At the TASK level, near-interface C interstitial in nitrided SiO₂/4H-SiC on the polar faces (1.8 Å into the amorphous SiO2 from interface 1, the Si face, (0001), of 4H-SiC against nitrided SiO2, bonded to 1 C + 1 H at charge +2, bonded to 1 C + 2 Si at charge -2) (remark: one site in one model; the defect moves or rebonds away from this site; the same calculation in HSE06 missed its lab check) shows an effective correlation energy U (charge 0) of 3.12 eV.